Simulation summary

formula  space group  method  remark  result
AgCuIn2Te4  I-42m  r2SCAN with spin–orbit coupling  The undoped crystal's own electrons and holes change the coefficient by 10 μV/K or more up to 10¹⁸ per cm³ at 300 K, up to 10¹⁹ at 600 K and up to 10²⁰ at 900 K, and the second set's often at heavier doping and lower temperature too. Those values, of which some even have their sign reversed, hang on the gap, and on giving electrons and holes the same relaxation time. r2SCAN usually makes a gap too narrow. HSE06 gives these bands a gap of 0.52 eV  undoped Seebeck coefficient (300 K) -146 μV/K; undoped Seebeck coefficient (600 K) -130 μV/K; undoped Seebeck coefficient (900 K) -116 μV/K
monoclinic La4N2Se2S  C2/m  r2SCAN with spin–orbit coupling  The undoped crystal's own electrons and holes change the coefficient by 10 μV/K or more up to 10¹⁸ per cm³ at 900 K, and the second set's often at heavier doping and lower temperature too. Those values hang on the gap, and on giving electrons and holes the same relaxation time. r2SCAN usually makes a gap too narrow. HSE06 gives these bands a gap of 1.62 eV  undoped Seebeck coefficient (best conducting, 600 K) -862 μV/K; undoped Seebeck coefficient (best conducting, 900 K) -652 μV/K; undoped Seebeck coefficient (second, 600 K) 1076 μV/K; undoped Seebeck coefficient (second, 900 K) 726 μV/K; undoped Seebeck coefficient (third, 600 K) 123 μV/K; undoped Seebeck coefficient (third, 900 K) 134 μV/K
CdSnSbAs  Cc  r2SCAN with spin–orbit coupling  The undoped crystal's own electrons and holes change the coefficient by 10 μV/K or more up to 10¹⁹ per cm³ at 300 K, up to 10¹⁹ at 600 K and up to 10²⁰ at 900 K, and the second set's often at heavier doping and lower temperature too. Those values, of which some even have their sign reversed, hang on the gap, and on giving electrons and holes the same relaxation time. r2SCAN usually makes a gap too narrow. HSE06 gives these bands a gap of 0.09 eV  undoped Seebeck coefficient (best conducting, 300 K) -69 μV/K; undoped Seebeck coefficient (best conducting, 600 K) -51 μV/K; undoped Seebeck coefficient (best conducting, 900 K) -48 μV/K; undoped Seebeck coefficient (second, 300 K) -71 μV/K; undoped Seebeck coefficient (second, 600 K) -62 μV/K; undoped Seebeck coefficient (second, 900 K) -65 μV/K
cubic ordered Mg0.25Cd0.75Te  P-43m  HSE06 with spin–orbit coupling  -  undoped Seebeck coefficient (900 K) -609 μV/K